Calculated properties

DFT-r2SCAN predicts that AlSiP (R3m, no. 160) has a mean on site force constant (Al) of 177 N/m, a mean on site force constant (Si) of 213 N/m and a mean on site force constant (P) of 203 N/m.

r2SCAN+rVV10 gives SnSbF₅ (Pbcm, no. 57) a mean on site force constant (Sn) of 135 N/m, a mean on site force constant (Sb) of 292 N/m and a mean on site force constant (F) of 88 N/m.

r2SCAN+U gives Zn2Al3CrO8 (R-3m) a mean on site force constant (Zn) of 190 N/m, a mean on site force constant (Al) of 323 N/m, a mean on site force constant (Cr) of 438 N/m and a mean on site force constant (O) of 273 N/m.

DFT-r2SCAN gives CaY2Ge4O12 (Cmme) a mean on site force constant (Ca) of 144 N/m, a mean on site force constant (Y) of 227 N/m, a mean on site force constant (Ge) of 569 N/m and a mean on site force constant (O) of 258 N/m.

r2SCAN+rVV10 gives Cs₆AlSb₃ (P2₁/m, no. 11) a mean on site force constant (Cs) of 25 N/m, a mean on site force constant (Al) of 105 N/m and a mean on site force constant (Sb) of 61 N/m.

DFT-r2SCAN predicts that Sr₂P₇Br (P2₁3, no. 198) has a mean on site force constant (Sr) of 54 N/m, a mean on site force constant (P) of 184 N/m and a mean on site force constant (Br) of 29 N/m.

r2SCAN+rVV10 predicts that C₈H₄MnO₄ (P2/c, no. 13) has a mean on site force constant (Mn) of 149 N/m, a mean on site force constant (H) of 230 N/m, a mean on site force constant (C) of 792 N/m and a mean on site force constant (O) of 405 N/m.

DFT-r2SCAN predicts that La₂MnAgAs₂O₂ (P4̄m2, no. 115) has a mean on site force constant (La) of 157 N/m, a mean on site force constant (Mn) of 89 N/m, a mean on site force constant (Ag) of 81 N/m, a mean on site force constant (As) of 95 N/m and a mean on site force constant (O) of 125 N/m.

DFT-r2SCAN gives Fe2Se3 (C2/m) a mean on site force constant (Fe) of 71 N/m and a mean on site force constant (Se) of 96 N/m.

r2SCAN+rVV10 predicts that MgAs₂Te₄ (R3̄m, no. 166) has a mean on site force constant (Mg) of 54 N/m, a mean on site force constant (As) of 66 N/m and a mean on site force constant (Te) of 72 N/m.

DFT-r2SCAN gives ZnIn₂O₄ (Pnma, no. 62) a mean on site force constant (Zn) of 211 N/m, a mean on site force constant (In) of 257 N/m and a mean on site force constant (O) of 193 N/m.

r2SCAN+rVV10 gives Mn₂VS₆ (C2/m, no. 12) a mean on site force constant (Mn) of 201 N/m, a mean on site force constant (V) of 109 N/m and a mean on site force constant (S) of 139 N/m.

r2SCAN+U gives Dy2Co(SO4)2(TeO3)2 (P-1) a mean on site force constant (Dy) of 212 N/m, a mean on site force constant (Co) of 192 N/m, a mean on site force constant (Te) of 492 N/m, a mean on site force constant (S) of 1234 N/m and a mean on site force constant (O) of 304 N/m.

DFT-r2SCAN predicts that K₂Ge(IO₃)₆ (R3̄, no. 148) has a mean on site force constant (K) of 35 N/m, a mean on site force constant (Ge) of 377 N/m, a mean on site force constant (I) of 572 N/m and a mean on site force constant (O) of 217 N/m.

r2SCAN+U gives MnSnO₄ (Cmmm, no. 65) a mean on site force constant (Mn) of 405 N/m, a mean on site force constant (Sn) of 436 N/m and a mean on site force constant (O) of 246 N/m.

DFT-r2SCAN gives Li3GdSb2 (P-3m1) a mean on site force constant (Li) of 40 N/m, a mean on site force constant (Gd) of 83 N/m and a mean on site force constant (Sb) of 90 N/m.

DFT-r2SCAN gives KH₂PO₃S (Cm, no. 8) a mean on site force constant (K) of 30 N/m, a mean on site force constant (H) of 182 N/m, a mean on site force constant (P) of 832 N/m, a mean on site force constant (O) of 396 N/m and a mean on site force constant (S) of 170 N/m.

DFT-r2SCAN predicts that La₆WO₁₂ (R3̄, no. 148) has a mean on site force constant (La) of 201 N/m, a mean on site force constant (W) of 490 N/m and a mean on site force constant (O) of 149 N/m.

r2SCAN+U+rVV10 predicts that VO(OH)2 (C2/c) has a mean on site force constant (V) of 516 N/m, a mean on site force constant (O) of 346 N/m and a mean on site force constant (H) of 214 N/m.

r2SCAN+rVV10 predicts that Ba₂HI₂F (P4̄m2, no. 115) has a mean on site force constant (Ba) of 77 N/m, a mean on site force constant (H) of 36 N/m, a mean on site force constant (I) of 44 N/m and a mean on site force constant (F) of 51 N/m.

r2SCAN+rVV10 gives C14H10Li2O6 (P21/c) a mean on site force constant (Li) of 90 N/m, a mean on site force constant (H) of 239 N/m, a mean on site force constant (C) of 772 N/m and a mean on site force constant (O) of 449 N/m.

r2SCAN+U predicts that Hf₂MoO₆ (P1̄, no. 2) has a mean on site force constant (Hf) of 362 N/m, a mean on site force constant (Mo) of 400 N/m and a mean on site force constant (O) of 226 N/m.

DFT-r2SCAN predicts that NbCrSi (P6̄2m, no. 189) has a mean on site force constant (Nb) of 193 N/m, a mean on site force constant (Cr) of 188 N/m and a mean on site force constant (Si) of 218 N/m.

DFT-r2SCAN gives La₄SiO₈ (Pnma, no. 62) a mean on site force constant (La) of 208 N/m, a mean on site force constant (Si) of 671 N/m and a mean on site force constant (O) of 183 N/m.